Task: estimate the r2SCAN result for Hf1 S5 Sm2 [Pnma].
Answer: V/N 21 A^3/atom

Task: estimate the r2SCAN result for C3 Fe3 V4 Zr2 [C2/c].
Answer: V/N 12 A^3/atom

Q: What does r2SCAN give for Fe1 H6 Li1 Rb2 [P-3m1]?
A: The V/N is 14 A^3/atom.

Task: estimate the r2SCAN result for Mn1 Ta8 [I4/mmm].
Answer: V/N 17 A^3/atom

Task: estimate the r2SCAN result for Hf1 Ni2 Sb2 Zn1 [I-42d].
Answer: V/N 18 A^3/atom

Q: What does r2SCAN give for Ag1 Au1 Pd1 Sn2 [P4/nmm]?
A: The V/N is 20 A^3/atom.

Q: What does r2SCAN give for Al8 Mg1 Y3 [R3m]?
A: The V/N is 20 A^3/atom.

Q: What does r2SCAN give for Ag1 C2 Nb4 Sn1 [P-6m2]?
A: The V/N is 16 A^3/atom.

Q: What does r2SCAN give for YScSi4CN6 [P63mc]?
A: The V/N is 11 A^3/atom.

Q: What does r2SCAN+rVV10 give for KNa2Mg2H7 [I4/mmm]?
A: The V/N is 12 A^3/atom.

Q: What does r2SCAN give for Ag5 Ca1 Mg1 [I-4m2]?
A: The V/N is 20 A^3/atom.

Task: estimate the r2SCAN result for Ca3 Ce1 N6 Np2 [C2/m].
Answer: V/N 15 A^3/atom

Task: estimate the r2SCAN result for Hf2ZrNb [P4/mmm].
Answer: V/N 21 A^3/atom

Task: estimate the r2SCAN result for Al3 Ir4 Mg1 [P4/mmm].
Answer: V/N 14 A^3/atom

Task: estimate the r2SCAN+U result for Ba3 Cr1 O9 Zr2 [C2/m].
Answer: V/N 14 A^3/atom

Task: estimate the r2SCAN+U result for Co1 Ga1 O4 Yb1 [R3m].
Answer: V/N 12 A^3/atom